Calculated properties

With CCSD(T)//PBE0-D3(BJ), we obtain for the gas-phase reaction HfEt4 + H2S → HfEt3(SH) + C2H6 (remark: not checked against measurements) a reaction enthalpy at 298 K of -154.2 kJ/mol. With ωB97M-V//PBE0-D3(BJ), we obtain for the gas-phase reaction AlH(CH3)I → AlHI + CH3 (remark: not checked against measurements) a reaction enthalpy at 298 K of 348.6 kJ/mol. Calculations on the gas-phase reaction Al(MeCp)(CH3)2 → Al(MeCp)(CH3) + CH3 with RPBE//PBE0-D3(BJ) (remark: not checked against measurements) yield a reaction enthalpy at 298 K of 273.6 kJ/mol. With PBE0-D3(BJ)//ωB97X-D3(BJ), we obtain for the silylation channel of the gas-phase SiH$_{2}$Cl$_{2}$ + Si$_{2}$Cl$_{6}$ reaction leading to SiHCl$_{2}$SiCl$_{3}$ + SiHCl$_{3}$ (remark: not checked against measurements) a reaction enthalpy at 298 K of 1.2 kJ/mol. Calculations on the gas-phase ligand exchange MoH2Cp2 + SiH3N(CH3)2 → MoH(N(CH3)2)Cp2 + SiH4 with r2SCAN-D4//ωB97X-D3(BJ) (remark: not checked against measurements) yield a reaction enthalpy at 298 K of 78.4 kJ/mol. With ωB97M-V//PBE0-D3(BJ), we obtain for the gas-phase reaction GaMe2(vinyl) → GaHMe2 + C2H2 (remark: not checked against measurements) a reaction enthalpy at 298 K of 171.1 kJ/mol, a Gibbs energy of reaction at 298 K and 1 bar of 132 kJ/mol, a Gibbs energy of reaction at 500 K and 1 bar of 103 kJ/mol and a Gibbs energy of reaction at 700 K and 1 bar of 74 kJ/mol. With ωB97M-V//PBE0-D3(BJ), we obtain for the gas-phase reaction Ca(NMe2)2 → CaH(NMe2) + MeN=CH2 (remark: not checked against measurements) a reaction enthalpy at 298 K of 154.0 kJ/mol, a Gibbs energy of reaction at 298 K and 1 bar of 103 kJ/mol, a Gibbs energy of reaction at 500 K and 1 bar of 65 kJ/mol and a Gibbs energy of reaction at 700 K and 1 bar of 28 kJ/mol. With PBE0-D3(BJ)//ωB97X-D3(BJ), we obtain for the gas-phase ligand exchange WH2Cp2 + Zn(C2H5)2 → WH(C2H5)Cp2 + ZnH(C2H5) (remark: not checked against measurements) a reaction enthalpy at 298 K of 46.7 kJ/mol. Calculations on the gas-phase abstraction NbH3Cp2 + OH → NbH2Cp2 + H2O with PW6B95-D3(BJ)//ωB97X-D3(BJ) (remark: the same calculation in ωB97M-V missed its lab check on transition metals' reaction enthalpies) yield a reaction enthalpy at 298 K of -233.0 kJ/mol. With r2SCAN-D4//PBE0-D3(BJ), we obtain for the gas-phase reaction Nb(NEtMe)5 → Nb(NHMe)(NEtMe)4 + C2H4 (remark: not checked against measurements) a reaction enthalpy at 298 K of 74.6 kJ/mol. With PBE0-D3(BJ), we obtain for the gas-phase reaction TiEt(OMe)3 → TiH(OMe)3 + C2H4 (remark: not checked against measurements) a reaction enthalpy at 298 K of 138.0 kJ/mol and a reaction entropy at 298 K and 1 bar of 142 J/(mol K). With r2SCAN-D4//PBE0-D3(BJ), we obtain for the gas-phase reaction SiH3(NHMe) → SiH4 + HN=CH2 (remark: not checked against measurements) a reaction enthalpy at 298 K of 153.4 kJ/mol. With CCSD(T)//ωB97X-D3(BJ), we obtain for the vapor-phase exchange reaction of ZrCl$_{4}$ with SiH$_{3}$N(CH$_{3}$)$_{2}$ yielding Zr(N(CH$_{3}$)$_{2}$)Cl$_{3}$ and SiH$_{3}$Cl (remark: not checked against measurements) a reaction enthalpy at 298 K of 13.2 kJ/mol. With r2SCAN-D4//PBE0-D3(BJ), we obtain for the gas-phase reaction Zn(NEt2)2 → ZnH(NEt2) + EtN=CHMe (remark: not checked against measurements) a reaction enthalpy at 298 K of 89.4 kJ/mol. With ωB97M-V//ωB97X-D3(BJ), we obtain for the gas-phase reaction HfCl4 + SiH(NH2)3 → HfHCl3 + SiCl(NH2)3 (second reactant: a molecular model of a hydride on nitride; surface modeled: silicon nitride) (remark: not checked against measurements; the pair has a much lower bound form, so the molecule may stay on the site instead) a reaction enthalpy at 298 K of 77.4 kJ/mol, a Gibbs energy of reaction at 100 °C and 1 bar of 72.4 kJ/mol, a Gibbs energy of reaction at 200 °C and 1 bar of 70.7 kJ/mol, a Gibbs energy of reaction at 300 °C and 1 bar of 69.0 kJ/mol and a Gibbs energy of reaction at 400 °C and 1 bar of 67.1 kJ/mol. With rev-vdW-DF2//PBE0-D3(BJ), we obtain for the gas-phase reaction BH2N(CH3)2 → BN(CH3)2 + H2 (remark: not checked against measurements) a reaction enthalpy at 298 K of 303.1 kJ/mol. With CCSD(T)//PBE0-D3(BJ), we obtain for the gas-phase reaction Se(NEt2)2 → SeH(NEt2) + EtN=CHMe (remark: not checked against measurements) a reaction enthalpy at 298 K of 30.6 kJ/mol. With PBE0-D3(BJ), we obtain for the gas-phase reaction AsH2(NEtMe) → AsH3 + MeN=CHMe (remark: not checked against measurements) a reaction enthalpy at 298 K of 46.9 kJ/mol and a reaction entropy at 298 K and 1 bar of 156 J/(mol K). Calculations on the gas-phase oxidative addition Ir(Me-amd)(CO)2 + H2 → IrH2(Me-amd)(CO)2 (Me-amd: N,N'-dimethylacetamidinate) with PBE0-D3(BJ)//ωB97X-D3(BJ) (remark: the same calculation in ωB97M-V missed its lab check on transition metals' reaction enthalpies) yield a reaction enthalpy at 298 K of -21.9 kJ/mol. With r2SCAN-D4//ωB97X-D3(BJ), we obtain for the gas-phase ligand exchange Ni(CH2CHCH2)Cp + AlI3 → NiCpI + Al(CH2CHCH2)I2 (remark: not checked against measurements) a reaction enthalpy at 298 K of 65.9 kJ/mol. Calculations on the gas-phase reaction cyclo[CH(SiH3)CHCHCHCH] → cyclo[C(SiH2)CHCHCHCH] + H2 with PBE0-D3(BJ) (remark: not checked against measurements) yield a reaction enthalpy at 298 K of 190.5 kJ/mol and a reaction entropy at 298 K and 1 bar of 118 J/(mol K). Calculations on the gas-phase reaction Si2H6 → SiH3SiH + H2 with CCSD(T)//PBE0-D3(BJ) (remark: not checked against measurements) yield a reaction enthalpy at 298 K of 232.9 kJ/mol. With RPBE//PBE0-D3(BJ), we obtain for the gas-phase reaction WOBr4 → WOBr3 + Br (remark: not checked against measurements) a reaction enthalpy at 298 K of 199.6 kJ/mol. With PW6B95-D3(BJ)//ωB97X-D3(BJ), we obtain for the gas-phase reaction Ru(EtCp)(dmpd) + Si(OH)(NH2)3 → Ru(OSi(NH2)3)(dmpd) + EtCpH (second reactant: a molecular model of a silanol on nitride; surface modeled: silicon nitride; EtCpH: 1-ethylcyclopentadiene, dmpd: 2,4-dimethylpentadienyl) (remark: not checked against measurements; the new group bends back onto the metal, which a surface may not allow) a reaction enthalpy at 298 K of 160.6 kJ/mol.